baddeleyite-type TiO2 (P21/c)
functional: mBEEF
theoretical largest gap near EF: 2.761 eV
theoretical E_gap (HOMO-LUMO): 2.761 eV
experimental value: TiO2 (phase not stated): band gap 3.2 eV (bulk)

tetragonal InCu2Pd (P4/mmm), Fe incorporated on the Cu sublattice, 1 of 16 replaced
functional: DFT-r2SCAN
unit cell dimension a: 3.893 Å
unit-cell parameter c: 3.850 Å
average distance from the dopant site to its 12 nearest neighbors: 2.749 Å
ΔV_atom/V_atom: 0.218 %

CsLiI2 (P4/nmm), neutral Li vacancy, 64-atom cell, from the pure elements
functional: AM05
remark: doubtful: it includes the strain energy of another functional's geometry
formation enthalpy: 3.0 eV

monoclinic Cd2Rb2OSe2 (C2/m), (010) surface, film thickness 8.5 Å
functional: r2SCAN+D4
theoretical smallest direct gap: 1.921 eV